{"compound": "monoclinic ordered Hf0.5Ti0.5O2", "space_group": "P2/c", "system": "V_O, 4g site at (0.24, 0.08, 0.59)", "method": "r2SCAN with HSE06 band edges", "remark": "further charges may be stable", "ZPL (h⁺ capture at q = +1) [eV]": 3.73, "Franck–Condon relaxation energy on hole trapping by the +1 charge state [eV]": 0.84, "mean phonon energy Eph for capture of a hole by the +1 charge state [meV]": 72, "lower bound on the HR factor for hole capture at charge +1": 11.6, "classical activation energy for non-radiative capture of a hole by the defect with charge +1 [eV]": 2.49, "emission maximum assuming radiative hole capture by a center of charge +1 [eV]": 2.89}